First-principles data

HfNi2Si2 (I4/mmm), at 15 GPa / HSEsol / D(E) averaged from about 0.2 eV below to about 0.2 eV above E<sub>F</sub>: 0.329 states/eV per atom